B2 ZrCo (space group Pm-3m), neutral Co vacancy, 32-atom cell, Zr-rich
functional: r2SCAN
remark: not the ground state
formation energy E_f: 1.0 eV

Ti2Ir2NiCuAl2 (space group P-4m2), neutral Ti-on-Cu antisite, 32-atom cell, from the pure elements
functional: r²SCAN+rVV10
formation energy E_f: -0.3 eV

CaPt₃B (space group Pm), neutral Ca-site vacancy (VCa), 30 atoms per supercell, pure elements as reference
functional: PBEsol
formation energy E_f: 3.4 eV

LaIr₃Ni₂ (space group P6/mmm), neutral La-site vacancy (VLa), 36 atoms per supercell, pure elements as reference
functional: HSE06
remark: doubtful: it includes the strain energy of another functional's geometry
formation energy E_f: 7.1 eV